Computed values

crystal & space group & system & functional & remark & result \\
\hline
monoclinic Nb6C5 & #12 & substitutional tantalum impurity at the niobium site (site 1 of 2), 1-in-18 replacement & r²SCAN+SOC & doubtful: it includes the strain energy of another functional's geometry & substitution energy -0.07 eV \\
Zr3GaN2 & #194 & substitutional aluminum impurity at the gallium site, 1-in-6 replacement & MACE-MPA-0 (machine-learned potential) & - & substitution energy 0.34 eV \\
TaCu5 (1 0 1) surface & #123 & 5.2 Å thick layer & r²SCAN+SOC & doubtful: it includes the strain energy of another functional's geometry & surface energy 2.07 J/m2 \\
BaCu2Al & - & (10-10)-oriented film, ~7 Å thick, indexed on the ordered crystal's axes, outermost Cu replaced by Au & PBEsol & - & calculated band gap 0.00 eV \\
Sc2ZnSnN4 & #6 & neutral tin vacancy defect, 32-atom simulation cell & r2SCAN & doubtful & net spin moment of the cell 4 μB \\
Cr9Ru4 & #166 & substitutional cobalt impurity at the ruthenium site (16-fold site), 1-in-16 replacement & r2SCAN & - & density of states within about 0.4 eV of the Fermi level 0.989 states/eV per atom \\
Ir8Co (1 0 0) surface & #139 & 4.0 Å thick layer & HSE06 & - & density of states within about 0.2 eV of the Fermi level 0.535 states/eV per atom; spin polarisation near the Fermi level 3.49 %; largest spin moment on one atom 2.346 μB \\
Ni3Au2CuSn6 & #164 & neutral nickel vacancy defect (next to 2 Au and 6 Sn), 36-atom host supercell, chemical potentials taken from the elemental phases & PET-OMat-S (machine-learned potential) & - & formation energy 0.56 eV \\
Zr2Co3Si5 & #15 & neutral silicon on the cobalt site (5-fold site), 40-atom host supercell, chemical potentials taken from the elemental phases & WC & doubtful: it includes the strain energy of another functional's geometry & formation energy 2.87 eV \\
TiVO4 & - & (110)-oriented film, ~14 Å thick ({112} of the parent tetragonal lattice), outermost O replaced by S & HSE06 & - & largest spin moment on one atom 1.092 μB \\
Co6Pd & #164 & substitutional platinum impurity at the cobalt site (site 2 of 6), 2.08% Pt doping & r2SCAN & - & density of states within about 0.4 eV of the Fermi level 0.779 states/eV per atom; spin polarisation near the Fermi level -67.93 %; net spin moment of the cell 87.51 μB; largest spin moment on one atom 1.990 μB \\
Ba2NF & R-3m & (10-10) surface, 3.4 Å film & r²SCAN+D3(BJ) & doubtful: the gap is so narrow that the bands may be crossed or inverted & calculated smallest direct gap 0.641 eV \\
Sc3Ru2Ni (1 1 0) surface & #123 & 9.0 Å thick layer & vdW-DF3-opt2 & - & density of states within about 0.2 eV of the Fermi level 0.788 states/eV per atom \\
TlCdInBr6 & - & (11-20)-oriented film, ≈10-Å-thick layer & HISS+SOC & - & electron affinity 3.76 eV \\
titanium monoxide & #6 & substitutional sulfur impurity at the oxygen site (site 1 of 9), 1-in-18 replacement & r2SCAN & - & density of states within about 0.4 eV of the Fermi level 0.281 states/eV per atom \\
TiNbW2Al12 & #47 & neutral niobium on the tungsten site, 32-atom host supercell, chemical potentials taken from the elemental phases & r²SCAN+SOC & doubtful: it includes the strain energy of another functional's geometry & formation energy -1.44 eV \\
Ba2PbB6O12 & #148 & substitutional rubidium impurity at the barium site, 1-in-4 replacement & HISS & - & calculated widest gap near the Fermi level 3.899 eV; calculated gap between filled and empty levels 1.453 eV; net spin moment of the cell 1 μB; largest spin moment on one atom 0.264 μB \\
MnGeTe3 & #148 & two-dimensional crystal, 2L & mBEEF & - & magnetic moment 0.80 μB/atom \\
monoclinic yttrium oxide & - & substitutional selenium impurity at the oxygen site (site 5 of 5), 1-in-18 replacement & r2SCAN & - & substitution energy 4.48 eV \\
Sr2RhPtN & P4/mmm & As substituting for N, 1 in 6 & PBEsol & - & density of states within about 0.4 eV of the Fermi level 0.436 states/eV per atom \\
Zn2Ga2Al3 & C2/m & (100) surface, 22.8 Å film & HSE03 & - & density of states within about 0.2 eV of the Fermi level 0.331 states/eV per atom \\
Cu3Au-type PtCu3 & - & substitutional magnesium impurity at the platinum site, 1-in-8 replacement & r²SCAN+SOC & - & density of states within about 0.4 eV of the Fermi level 0.342 states/eV per atom \\
Cs2YbBr4 & #139 & - & PET-OMat-S (machine-learned potential) & - & elastic constant C44 2.80 GPa; highest zone-centre vibration of the computed cell 166.9 cm⁻¹; Poisson's ratio (Hill average) 0.369; longitudinal speed of sound in a polycrystal 2.054 km/s; transverse speed of sound in a polycrystal 0.936 km/s; elastic Debye temperature 91.07 K \\
TiNbWAl5 & #123 & substitutional rhenium impurity at the tungsten site, 1-in-4 replacement & HSE06 & - & substitution energy 0.13 eV \\
trirutile WV2O6 & - & substitutional tin impurity at the vanadium site, 1-in-8 replacement & PBEsol & doubtful: this method may have relaxed the cell to another structure than the given one & substitution energy 2.35 eV \\
Ba3Ga2Si2 & #71 & neutral gallium vacancy defect, 35-atom host supercell, chemical potentials taken from the elemental phases & PBEsol & - & formation energy 1.85 eV \\
TiMoAlN & #164 & - & r²SCAN+SOC & - & density of states within about 0.4 eV of the Fermi level 0.599 states/eV per atom \\
Ti2Ni3Si4 & #14 & substitutional zirconium impurity at the titanium site, 1-in-8 replacement & r2SCAN & - & density of states within about 0.4 eV of the Fermi level 0.431 states/eV per atom \\
NbFe2Te3 & #11 & - & PBEsol+DMFT & - & largest lasting moment of a d shell in the paramagnet 2.361 μB; largest instantaneous moment of a d shell 2.627 μB \\
MgSc2Hf (1 1 0) surface & #123 & 4.5 Å thick layer & HSE06 & doubtful: it includes the strain energy of another functional's geometry & surface energy 1.19 J/m2 \\
LaRhGa3 & #107 & neutral lanthanum on the gallium site (5-fold site), 25-atom host supercell, chemical potentials taken from the elemental phases & r²SCAN+D3(BJ)-ATM & - & formation energy 1.24 eV \\
KRhSe2 & R3m & (11-20) surface, 5.7 Å film & r2SCAN & - & surface energy 0.71 J/m2 \\